{"compound": "amorphous Si2N2O", "system": "reaction Si-N + CH3OH → Si-OCH3 + H-N of one molecule with one Si-N bond, at one 1.72 Å bond picked as typical, with the attacked Si bonded to 4 N, and the leaving N to 3 Si at angles of 118° and 128° to the bond, with the molecule beside it, before it reacts", "method": "r2SCAN+rVV10", "remark": "a learned potential made the glass", "distance between the attacked Si and the leaving N [Å]": 1.81, "Si–O distance (attacked atom to the molecule's O) [Å]": 1.84, "O(molecule)–H(transferred) distance [Å]": 0.98, "distance between the leaving-group nitrogen and the transferring hydrogen [Å]": 2.48}
{"compound": "Si4O5N2 in the amorphous state", "system": "reaction Si-N + H2 → Si-H + H-N of one molecule with one Si-N bond, at one 1.8 Å bond picked for a low transition state, with the attacked Si bonded to 3 N and 1 O, and the leaving N to 3 Si at angles of 88° and 129° to the bond, in the product", "method": "r2SCAN+rVV10", "remark": "a learned potential made the glass", "distance between the attacked Si and the leaving N [Å]": 3.00, "Si–H distance (attacked atom to the molecule's attacking atom) [Å]": 1.47, "attacking hydrogen–transferred hydrogen separation [Å]": 2.91, "distance between the leaving-group nitrogen and the transferring hydrogen [Å]": 1.02}
{"compound": "Hf2Si2O5N2 in the amorphous state", "system": "reaction Si-N + HBr → Si-Br + H-N of one molecule with one Si-N bond, at one 1.75 Å bond picked for a low transition state and as typical, with the attacked Si bonded to 2 O and 2 N, and the leaving N to 3 Si at angles of 110° and 120° to the bond, in the product", "method": "r2SCAN+rVV10", "remark": "a learned potential made the glass; other bonds change too; the attacked bond doesn't fully break", "distance between the attacked Si and the leaving N [Å]": 2.11, "Si–Br distance (attacked atom to the molecule's Br) [Å]": 2.42, "Br(molecule)–H(transferred) distance [Å]": 2.37, "distance between the leaving-group nitrogen and the transferring hydrogen [Å]": 1.03}